First-principles data

NaSr2Ir6B6 in Fddd, neutral vacancy on the Sr sublattice, μ_Sr at the Sr-rich limit
functional: r²SCAN
formation enthalpy: 3.73 eV

BaSr4Zn2TiN6 in P4/nmm
functional: r²SCAN
K0: 83 GPa

Ba6Ga10Al2O23(O2) in C2
functional: r²SCAN
volumetric mass density: 4.92 g/cm^3
E_hull (compound itself excluded from the hull): 28 meV atom⁻¹
crystal binding energy relative to isolated atoms: 5.27 eV per atom

Ca3TeO6 in P2_1/c
functional: r2SCAN+rVV10
E_form: -2.70 eV per atom

Sc16Ge11Bi in P-4
functional: r²SCAN
volumetric mass density: 5.00 g/cm^3
E_hull (compound itself excluded from the hull): 22 meV atom⁻¹
crystal binding energy relative to isolated atoms: 4.81 eV per atom
density of states at the Fermi energy: 0.55 per eV per atom

Sc5Ir4Ga(111) surface in P4/m
functional: r²SCAN
work function: 3.50 eV

Ca3IrN(110) surface in Cmcm
functional: r²SCAN
surface formation energy: 0.70 J m⁻²

double perovskite LiLa2TaO6
functional: r²SCAN
K0: 103 GPa

TaWMn2 in Fm-3m
functional: GGA-PBEsol
E_form: -0.05 eV per atom

LaNiGe3 in I4mm, (100) surface, no spin
functional: r²SCAN
work function: 3.84 eV

Ni3Pt7(11-1) surface in C2/m
functional: r²SCAN
surface formation energy: 2.01 J m⁻²

La7Pd3 in P6_3mc
functional: BEEF-vdW
E_form: -0.51 eV per atom

Hf3TeSe in I4mm
functional: GGA-PBEsol
volumetric mass density: 11.28 g/cm^3
E_hull (compound itself excluded from the hull): 28 meV atom⁻¹
density of states at the Fermi energy: 0.42 per eV per atom

Ti3AlB4 in P6_3/mmc
functional: r²SCAN
shear modulus G: 177 GPa
Young's modulus: 406 GPa

Co6Ni5Te2 in P4mm
functional: r²SCAN
volumetric mass density: 8.79 g/cm^3
crystal binding energy relative to isolated atoms: 4.33 eV per atom
density of states at the Fermi energy: 0.59 per eV per atom

V3B4 in Immm
functional: r²SCAN
magnetic moment per atom: 0.00 Bohr magnetons per atom